r2SCAN run on Y8P4Se3S (R-3m) finished: intensity reflection coefficient at 450 nm = 24 %, intensity reflection coefficient at 550 nm = 15 %, intensity reflection coefficient at 633 nm = 7 %, intensity reflection coefficient at 650 nm = 8 %
r2SCAN run on CsGaHP3O10 (Pca21) finished: electron effective mass along b = 0.49 m0, effective electron mass in the a direction = 0.50 m0, electron m* (∥ c) = 0.54 m0
r2SCAN run on Pd15Sn4Sb (P4/mmm) finished: intensity reflection coefficient at 450 nm = 64 %, intensity reflection coefficient at 550 nm = 68 %, intensity reflection coefficient at 633 nm = 67 %, intensity reflection coefficient at 650 nm = 67 %
r²SCAN+rVV10 run on C14H16N2O2S (P-1) finished: VB1–VB2 splitting = 0.07 eV